Calculated properties

Crystal & Symmetry & System & Theory & Remark & Result \\
\hline
the reaction CH3CH(CH3)OH* → CH3CH(CH3)O* + H* on Ru(0001) precovered with 2.9 PF3 per nm² & - & 1.02 nm² cell & RPBE//rev-vdW-DF2 & any barrier to entering the layer is left out & energy of the transition state relative to the gas-phase reactant 0.96 eV \\
polar orthorhombic ZrO2 (space group 29) with cation-site Pr at 6.25% and compensating O vacancies on 1.56% of the O sublattice & - & stress-free, one quasi-random Zr30Pr2O63 cell, uniform polarization reversal with oxygen crossing the cation planes, through Pbcm & PBEsol & not checked against measurements & switching barrier 126.8 meV per formula unit; energy of the reversed state relative to the start, with the dopants left in place 4.1 meV per formula unit; spontaneous polarization (half the charge switched along c) 65.8 μC/cm² \\
gaseous FeCp(CO) & - & name: carbonyl(cyclopentadienyl)iron & binary-encounter-Bethe (BEB) theory on G0W0 levels//ωB97X-D3(BJ) & not checked against measurements & peak total electron-impact ionization cross section 19.1 Å²; electron energy at the peak of the ionization cross section 82 eV \\
GeO2 on Ge(001) & - & Ge atom (bonded to 1 O at 1.79 Å and 3 Ge at 2.44 to 2.67 Å; 1.6 Å from the defect's centre; 1.5 Å into the Ge from the interface) at an O vacancy (charge 0; 0.9 Å into the Ge from the interface) in a stack & r2SCAN ΔSCF on HSE06 geometries & atoms' shifts narrowly missed their lab check; one small model of the interface & core-level Ge 2p binding-energy shift (relative to the mean line inside the Ge without the defect) 0.45 eV \\
molybdenum on the aluminum site near the a-Al2O3/1L-MoS2 interface & - & 2.3 Å into the amorphous Al2O3 from interface 1, at a site bonded to 4 O & HSE06+D3(BJ) & one site in one model; includes a wider rearrangement of the stack; not converged with the cell's size; a broken-symmetry spin state; its depth differs with its charge; this method missed its lab check & effective correlation energy U (charge 0) 0.45 eV \\
initially bare monoclinic HfO2(-111), then modified (O replaced by 2 Cl: 5.3 per nm²) & - & recoil ejection of HfCl2 from the surface, kick along the outward normal to the group HfCl2 as a whole with ligands that it shared with its neighbours, which has 4 Hf-O and 2 Cl-Hf bonds to the surface and whose Hf lies 5.73 Å below the highest atom, 1.31 nm² cell at 0 K, one trajectory after a recoil of 19.99 eV & r2SCAN molecular dynamics & may be off, as the trajectory didn't conserve energy well & angle of its flight from the normal (as the HfCl2O comes clear) 18 degrees; kinetic energy of its lateral motion (as the HfCl2O comes clear) 0.22 eV; kinetic energy of its rotation and vibration (as the HfCl2O comes clear) 0.48 eV; kinetic energy of the slab (as the HfCl2O comes clear) 5.79 eV; largest displacement in the slab (as the HfCl2O comes clear) 2.35 Å \\
amorphous In-Ga-O with In:Ga = 1:1 & - & Ga atom (bonded to 4 O at 1.80 to 1.90 Å), defect-free, quenched sample 6 & r2SCAN with semicore states & such values missed their lab check; a learned potential made the glass & quadrupole coupling C_Q of ⁷¹Ga -25.8 MHz \\
gas-phase ligand exchange TiCpCl3 + AlCl3 → TiCl4 + AlCpCl2 & - & - & PW6B95-D3(BJ)//ωB97X-D3(BJ) & not checked against measurements & activation enthalpy at 298 K (from separated reactants, singlet path) 80.3 kJ/mol \\
RuSi & Pm-3m & in tension along [210], other stresses relaxed & r2SCAN & past the first instability in r2SCAN & distance between the Ru-Ru neighbours that the load stretches most (at 21.2% tensile strain) 3.357 Å; distance between the Ru-Ru neighbours that the load stretches most (at 22.5% tensile strain) 3.412 Å \\
amorphous InGaZnO4 & - & O atom (neighbours In at 2.06 Å (which has 4 O), In at 2.07 Å (4 O), In at 2.17 Å (6 O); 2.48 Å from the defect) at an O vacancy (charge +2; the missing O was bonded to 3 In; nearest metals In at 2.1 Å, In at 2.2 Å, In at 2.4 Å, Ga at 3.2 Å and In at 3.3 Å) & r2SCAN & not checked against measurements; a learned potential made the glass; without the cell's charged background, about 0.2 eV higher per unit of positive charge; with the core hole its sign may differ & initial-state O 1s binding-energy shift (relative to its element's mean in the defect-free film) 0.43 eV; initial-state O 1s binding-energy shift (relative to the same atom without the defect) 0.96 eV \\
amorphous In-Ga-Zn oxide (In:Ga:Zn = 1:2:1) & - & O atom (bonded to 1 In, 1 Ga and 1 Zn at 1.86 to 2.17 Å), defect-free, quenched sample 7 & LAK on r2SCAN geometries & such values missed their lab check; a learned potential made the glass & quadrupole coupling C_Q of ¹⁷O 4.93 MHz \\
hydroxylated (101) surface of α-cristobalite SiO2 with 4.9 single silanol groups nm⁻² & - & etch step (*NH)2(*O)SiF + HF(g) + NH3(g) → (*NH)(*O)SiF2···*NH2 + NH3(g) (HF adding across the Si-N back bond, with NH3 as the proton's relay; NH in place of two of the site's O neighbours), 1.63 nm² cell & r2SCAN+rVV10 & the saddle covers only a later part of the step & zero-point correction to the activation barrier (from the adsorbed state) -0.03 eV; zero-point correction to the transition-state energy (relative to the separated reactants) 0.17 eV \\
diamond cubic Si & Fd-3m & Cl interstitial next to a substitutional C impurity, net spin 1 μB at charge 0 and 0 μB at charge -1, in a metastable form at charge 0 & HISS & it has rearranged away from the named sites; such values missed their lab check & emission width at 0 K (hole capture at charge -1) 0.14 eV \\
Ti atom dissolved interstitially in amorphous Si3N4 & - & mean over cells' lowest sites & PBEsol on r2SCAN geometries & not checked against measurements; a learned potential made the glass; the guest binds to a flaw of the glass in some cells & transition level above valence band (+1/0) 1.38 eV \\
elementary step *SiClI → *SiCl + *I on tetragonal-phase MoSi2(110) with mixed Mo/Si termination & - & - & optB88-vdW//rev-vdW-DF2 & the same calculation in rev-vdW-DF2 missed its lab check; no saddle, as the path falls straight to the products & energy of the proposed path's top above the adsorbed reactant 0.16 eV \\
amorphous 3:2:1 indium-gallium-zinc oxide & - & O atom (of a hydroxyl; neighbours Zn at 2.14 Å (which has 5 O), In at 2.18 Å (5 O), In at 2.36 Å (6 O), In at 2.50 Å (6 O); H at 0.978 Å; 0.98 Å from the defect) at interstitial H (charge +1; as a hydroxyl; nearest metals In at 2.3 Å, In at 2.5 Å, In at 2.6 Å, Zn at 2.7 Å and In at 2.8 Å) & r2SCAN ΔSCF & a learned potential made the glass; without the cell's charged background, about 0.2 eV higher per unit of positive charge & core-level O 1s binding-energy shift (relative to its element's mean in the defect-free film) 1.21 eV \\
nitrogen grain boundary diffusion in fcc rhodium at the Σ9 (221)[1-10] symmetric tilt GB & - & - & RPBE & the same calculation in r2SCAN missed its lab check & energy of the substitutional N above the most stable state of N there 1.02 eV; energy of the interstitial N above the most stable state of N there 0.00 eV \\
orthorhombic Sb2Se3 & Pnma & Ru interstitial & r2SCAN+rVV10 & - & Bader charge of the Ru atom (defect charge +3) 0.42 e; Bader charge of the Ru atom (defect charge +2) 0.31 e; Bader charge of the Ru atom (defect charge -2) -0.06 e \\
CuAl2 & I4/mcm & randomly placed Ag atoms on Al sites, 6.2 per 100 lattice sites, or 9% of the Al sites & PBEsol & - & shortest distance from Ag to the nearest Ag 2.77 Å; shortest distance from Ag to the nearest Cu 2.61 Å; shortest distance from Ag to the nearest Al 2.63 Å; shortest distance from Cu to the nearest Cu 2.35 Å; shortest distance from Cu to the nearest Al 2.47 Å; shortest distance from Al to the nearest Al 2.68 Å \\
wurtzite AlN & P63mc & Mg on Al's site next to Ti on Al's site, charge +1, spin 1/2, about Cs symmetry, nucleus: N with 3 Al at 1.91 Å and 1 Mg at 2.21 Å, with the most spin & DD-PBE0 on HSE06 geometries & - & isotropic ¹⁴N hyperfine coupling a 16.0 MHz; axial ¹⁴N hyperfine coupling b (A∥ = a + 2b) 30.9 MHz; quadrupole coupling eQVzz/h of ¹⁴N 5.21 MHz; net spin on the atom (in its Voronoi cell) 0.652 electrons \\
amorphous 4:1:1 indium-gallium-zinc oxide & - & In atom (bonded to 6 O; 3.08 Å from the defect) at interstitial H (charge -1; as a hydroxyl; nearest metals In at 2.6 Å, In at 2.7 Å, In at 2.7 Å, In at 3.0 Å and In at 3.1 Å) & HSE06 on r2SCAN geometries & such values missed their lab check, which had only other elements; a learned potential made the glass; it may ionize in a larger cell; metals trap two of the electrons, and in HSE06 such forms are almost never as stable as charge +1 & quadrupole coupling C_Q of ¹¹⁵In 88 MHz \\
rutile TiO2 & P42/mnm & Ni atom occupying a Ti lattice site, charge -2, spin 1, about D2h symmetry, nucleus: Ni with 6 O at 2.04 to 2.05 Å, part of the defect and with the most spin & r2SCAN on HSE06 geometries & transition-metal guests' couplings missed their lab check; the orbital term is left out, and may be large & axial ⁶¹Ni hyperfine coupling b (A∥ = a + 2b) -3.55 MHz \\
amorphous Ta2O5 with a surface OH density of 4.7 nm⁻² & - & C atom (in C7H12NOZr; bonded to H, 2 C and Zr; one of 5 alike) of the adsorbed product of the step O-Zr(C5H5)(NMe2)2* + H2O → O-Zr(C5H5)(NMe2)(OH)* + HNMe2 (earlier: ZrCp(NMe2)3 binds at O-H and loses NMe2 as HNMe2), coverage 0.79 per nm² & r2SCAN ΔSCF on r2SCAN+rVV10 geometries & its lab check passed, but had no case like this; one small patch, and a learned potential made the glass; the surface is metastable, as it has a lower form; the product may have lower forms & core-level C 1s binding energy (from the vacuum level of the adsorbate-free surface, calibrated to one measured line) 289.75 eV \\
wurtzite CdSe (P63mc) with In on 6.25% of the Cd sites (1.1×10²¹ cm⁻³) & - & periodic array of neutral dopants, at the undoped r2SCAN+rVV10 lattice, no spin-orbit coupling & LAK on r2SCAN geometries & not checked against measurements & Fermi level above the conduction band edge (undoped host with as many electrons in rigid bands) 1.420 eV; density of states at the Fermi level (undoped host with as many electrons in rigid bands) 2.1e+21 per eV per cm³ \\